## NaScSe (P4/nmm), start: r²SCAN
G0W0@r2SCAN results
G0W0 electron lifetime at 2 eV: 4.1 fs
electron λ_inel (2 eV, G₀W₀): 1.4 nm
τh at 2 eV (G₀W₀): 2.0 fs
G0W0 hole inelastic mean free path at 2 eV: 0.7 nm
electron λ_inel (5 eV, G₀W₀): 0.4 nm

## Lu2PSe (R-3m)
G0W0@r2SCAN results
G0W0 electron lifetime at 2 eV: 7.6 fs
electron λ_inel (2 eV, G₀W₀): 4.5 nm
electron λ_inel (5 eV, G₀W₀): 0.9 nm
τh at 2 eV (G₀W₀): 11.8 fs
G0W0 hole inelastic mean free path at 2 eV: 5.3 nm

## cubic ScH3
G0W0@r2SCAN results
G0W0 electron lifetime at 2 eV: 3.6 fs
electron λ_inel (2 eV, G₀W₀): 1.7 nm
electron λ_inel (5 eV, G₀W₀): 0.4 nm
τh at 2 eV (G₀W₀): 18.2 fs
G0W0 hole inelastic mean free path at 2 eV: 20.8 nm

## rock salt ScBi (Fm-3m)
G0W0@r2SCAN results
G0W0 electron lifetime at 2 eV: 12.0 fs
electron λ_inel (2 eV, G₀W₀): 2.5 nm
electron λ_inel (5 eV, G₀W₀): 1.3 nm
τh at 2 eV (G₀W₀): 11.5 fs
G0W0 hole inelastic mean free path at 2 eV: 5.2 nm

## NaCl-type InTe
G0W0@r2SCAN results
G0W0 electron lifetime at 2 eV: 12.3 fs
electron λ_inel (2 eV, G₀W₀): 9.5 nm
electron λ_inel (5 eV, G₀W₀): 2.5 nm
τh at 2 eV (G₀W₀): 8.6 fs
G0W0 hole inelastic mean free path at 2 eV: 6.4 nm

## Ir2Sn3 (P-3m1)
G0W0@r2SCAN results
G0W0 electron lifetime at 2 eV: 8.8 fs
electron λ_inel (2 eV, G₀W₀): 7.2 nm
electron λ_inel (5 eV, G₀W₀): 2.3 nm
τh at 2 eV (G₀W₀): 14.1 fs
G0W0 hole inelastic mean free path at 2 eV: 5.0 nm

## MAX-phase Ta2GaC
G0W0@r2SCAN results
G0W0 electron lifetime at 2 eV: 8.8 fs
electron λ_inel (2 eV, G₀W₀): 3.7 nm
electron λ_inel (5 eV, G₀W₀): 0.9 nm
τh at 2 eV (G₀W₀): 10.3 fs
G0W0 hole inelastic mean free path at 2 eV: 4.4 nm

## Cu6Be2Si3 (Ibam), start: r²SCAN
G0W0@r2SCAN results
G0W0 electron lifetime at 2 eV: 11.4 fs
electron λ_inel (2 eV, G₀W₀): 8.0 nm
τh at 2 eV (G₀W₀): 13.7 fs
G0W0 hole inelastic mean free path at 2 eV: 5.2 nm
electron λ_inel (5 eV, G₀W₀): 1.9 nm

## Ti4C3 (R-3m), start: r²SCAN
G0W0@r2SCAN results
G0W0 electron lifetime at 2 eV: 5.0 fs
electron λ_inel (2 eV, G₀W₀): 1.5 nm
τh at 2 eV (G₀W₀): 9.0 fs
G0W0 hole inelastic mean free path at 2 eV: 3.0 nm
electron λ_inel (5 eV, G₀W₀): 0.4 nm

## Be8Si3 (Ibam), start: r²SCAN
G0W0@r2SCAN results
G0W0 electron lifetime at 2 eV: 11.8 fs
electron λ_inel (2 eV, G₀W₀): 8.8 nm
τh at 2 eV (G₀W₀): 11.2 fs
G0W0 hole inelastic mean free path at 2 eV: 6.7 nm
electron λ_inel (5 eV, G₀W₀): 2.1 nm

## ZrCu (Pm-3m)
G0W0@r2SCAN results
G0W0 electron lifetime at 2 eV: 4.2 fs
electron λ_inel (2 eV, G₀W₀): 2.2 nm
electron λ_inel (5 eV, G₀W₀): 0.7 nm
τh at 2 eV (G₀W₀): 4.7 fs
G0W0 hole inelastic mean free path at 2 eV: 2.1 nm

## Rh2Si (Fm-3m)
G0W0@r2SCAN results
G0W0 electron lifetime at 2 eV: 8.2 fs
electron λ_inel (2 eV, G₀W₀): 6.5 nm
electron λ_inel (5 eV, G₀W₀): 2.4 nm
τh at 2 eV (G₀W₀): 3.0 fs
G0W0 hole inelastic mean free path at 2 eV: 1.0 nm

## NbV2 (Fd-3m)
G0W0@r2SCAN results
G0W0 electron lifetime at 2 eV: 7.9 fs
electron λ_inel (2 eV, G₀W₀): 1.7 nm
electron λ_inel (5 eV, G₀W₀): 0.5 nm
τh at 2 eV (G₀W₀): 2.5 fs
G0W0 hole inelastic mean free path at 2 eV: 0.6 nm

## Hf4CN3 (I4/mmm), start: r²SCAN
G0W0@r2SCAN results
G0W0 electron lifetime at 2 eV: 9.7 fs
electron λ_inel (2 eV, G₀W₀): 9.2 nm
τh at 2 eV (G₀W₀): 10.3 fs
G0W0 hole inelastic mean free path at 2 eV: 8.4 nm
electron λ_inel (5 eV, G₀W₀): 1.3 nm

## Ag3Cd2In (P-3m1), start: r²SCAN
G0W0@r2SCAN results
G0W0 electron lifetime at 2 eV: 19.2 fs
electron λ_inel (2 eV, G₀W₀): 25.4 nm
τh at 2 eV (G₀W₀): 14.5 fs
G0W0 hole inelastic mean free path at 2 eV: 18.0 nm
electron λ_inel (5 eV, G₀W₀): 4.9 nm

## AgTe2 (P-3m1)
G0W0@r2SCAN results
G0W0 electron lifetime at 2 eV: 3.0 fs
electron λ_inel (2 eV, G₀W₀): 1.7 nm
electron λ_inel (5 eV, G₀W₀): 2.3 nm
τh at 2 eV (G₀W₀): 4.5 fs
G0W0 hole inelastic mean free path at 2 eV: 3.8 nm

## TiTaN2 (P4/mmm)
G0W0@r2SCAN results
G0W0 electron lifetime at 2 eV: 3.4 fs
electron λ_inel (2 eV, G₀W₀): 1.4 nm
electron λ_inel (5 eV, G₀W₀): 0.6 nm
τh at 2 eV (G₀W₀): 5.6 fs
G0W0 hole inelastic mean free path at 2 eV: 5.3 nm

## PtAg4 (I4/m)
G0W0@r2SCAN results
G0W0 electron lifetime at 2 eV: 11.9 fs
electron λ_inel (2 eV, G₀W₀): 16.2 nm
electron λ_inel (5 eV, G₀W₀): 3.1 nm
τh at 2 eV (G₀W₀): 6.3 fs
G0W0 hole inelastic mean free path at 2 eV: 1.2 nm

## SrHf3S6 (C2/m), start: r²SCAN
G0W0@r2SCAN results
G0W0 electron lifetime at 2 eV: 1.6 fs
electron λ_inel (2 eV, G₀W₀): 1.0 nm
electron λ_inel (5 eV, G₀W₀): 0.4 nm

## TaMoN2 (P-6m2)
G0W0@r2SCAN results
G0W0 electron lifetime at 2 eV: 3.3 fs
electron λ_inel (2 eV, G₀W₀): 0.9 nm
electron λ_inel (5 eV, G₀W₀): 0.8 nm
τh at 2 eV (G₀W₀): 11.4 fs
G0W0 hole inelastic mean free path at 2 eV: 4.0 nm

## Ta5ZnGe2 (I4/mcm), start: r²SCAN
G0W0@r2SCAN results
G0W0 electron lifetime at 2 eV: 12.5 fs
electron λ_inel (2 eV, G₀W₀): 4.8 nm
τh at 2 eV (G₀W₀): 6.3 fs
G0W0 hole inelastic mean free path at 2 eV: 1.1 nm
electron λ_inel (5 eV, G₀W₀): 0.6 nm

## In5SbTe4 (I4/mmm), start: r²SCAN
G0W0@r2SCAN results
G0W0 electron lifetime at 2 eV: 11.6 fs
electron λ_inel (2 eV, G₀W₀): 7.0 nm
τh at 2 eV (G₀W₀): 9.0 fs
G0W0 hole inelastic mean free path at 2 eV: 5.9 nm
electron λ_inel (5 eV, G₀W₀): 2.2 nm

## MgGe (Cmcm)
G0W0@r2SCAN results
G0W0 electron lifetime at 2 eV: 5.8 fs
electron λ_inel (2 eV, G₀W₀): 5.1 nm
electron λ_inel (5 eV, G₀W₀): 1.8 nm
τh at 2 eV (G₀W₀): 5.9 fs
G0W0 hole inelastic mean free path at 2 eV: 4.3 nm

## Re2BeB2 (P4/mbm)
G0W0@r2SCAN results
G0W0 electron lifetime at 2 eV: 10.8 fs
electron λ_inel (2 eV, G₀W₀): 3.9 nm
electron λ_inel (5 eV, G₀W₀): 1.9 nm
τh at 2 eV (G₀W₀): 13.8 fs
G0W0 hole inelastic mean free path at 2 eV: 5.4 nm